First-principles data

When brookite (titanium(IV) oxide) is calculated with LDA, the computed minimum direct band gap is 2.254 eV. When TiO2 (Pbca) is measured, the band gap is 3.1 eV (brookite).
When MgCdZnO3 in Cm (+2% uniaxial strain along [001]) is calculated with HSE06@PBE, the computed minimum direct band gap is 2.394 eV.
When cubic RbKCa₂F₆ in #225 (+3% uniaxial deformation along [001], cell otherwise fixed) is calculated with AM05, the computed minimum direct band gap is 6.356 eV.
We ran HSE06 on tetragonal GeSi₂ in #119 ((001)-plane biaxial strain: -1%) and found that its computed minimum direct band gap is 1.254 eV.
We ran r²SCANh on tetragonal GeSiO₄ in #113 and found that its computed minimum direct band gap is 4.370 eV.
We ran HSE06@PBE on trigonal Cd₂SeTe in #156 (+2.25% biaxial strain in (0001), no Poisson relaxation) and found that its computed minimum direct band gap is 0.812 eV.
When tetragonal Na₂Ca₂AsSb in #99 is calculated with GW (G₀W₀@PBEsol), the computed minimum direct band gap is 1.765 eV.
When ZnAl2O4 spinel in Fd-3m (+3% biaxial strain in the (001) plane, other dimensions held) is calculated with PBE, the computed minimum direct band gap is 3.406 eV.